Computed values

crystal & space group & system & functional & remark & result & experimental value \\
\hline
monoclinic SnPbSSe & Pm, #6 & under uniaxial strain of -1.5% in the [010] direction & TPSS & doubtful: the k-points may have missed a band edge, or a crossing of bands & direction-averaged hole mass mh (harmonic mean) 0.499 m_e & - \\
rhombohedral Li2Sn2C3 & R3m, #160 & biaxially strained by +1.6% in the (0001) plane & PBEsol & - & a-axis lattice constant 3.549 Å; lattice parameter c 27.35 Å; ρ 4.799 g/cm³; mean NN distance 2.165 Å; shortest bond length from Li to its first coordination sphere 2.139 Å; longest Li bond length in the first coordination shell 2.470 Å & - \\
tetragonal La2FeScO6 & P4/mmm, #123 & at p = 5 GPa & r2SCAN & doubtful & maximum atom-resolved spin moment 3.064 Bohr magnetons & - \\
monoclinic K6TaNbSe16 & C2, #5 & - & PBE & - & mean atomic volume 31.8 A^3/atom & - \\
rhombohedral ordered Mg0.2Zn0.8S & R3m, #160 & at p = 16 GPa & LDA & - & direction-averaged hole mass mh (harmonic mean) 0.449 m_e & - \\
trigonal Sn2CSi & P3m1, #156 & under uniaxial strain of +2.4% in the [0001] direction & PBEsol & - & calculated band gap 0.00 eV & - \\
rhombohedral ordered Ge1.5Sn1.5N4 & R-3m, #166 & - & PBEsol & - & bulk modulus 198 GPa & - \\
cubic KCaZrBiO6 & F-43m, #216 & - & r2SCAN & - & calculated Eg (direct) 2.276 eV & - \\
Sb2S3 & R-3m & - & HSE06 & - & calculated band gap 0.57 eV & Sb2S3 (orthorhombic, Pnma): band gap 1.7 eV (300 K) \\
In5PAs4 & R3m & - & GFN1-xTB (tight binding) & - & mean atomic volume 27.8 A^3/atom & - \\
tetragonal ordered Hf0.5Zr0.5O2 & P-4m2, #115 & - & PBE & doubtful & direction-averaged hole mass mh (harmonic mean) 1.303 m_e & - \\
orthorhombic IrCuAl2 & Cmme, #67 & +2.4% (010) biaxial strain, out-of-plane dimension fixed & PBE & - & density of electronic states g(E) within roughly 0.2 eV on either side of the Fermi level 0.091 states/eV per atom & - \\